Calculated properties

Ga<sub>5</sub>P<sub>3</sub>As<sub>2</sub> (Cm) | DFT-PBEsol | lowest optical phonon frequency at Γ (imaginary shown as negative) 70.05 cm-1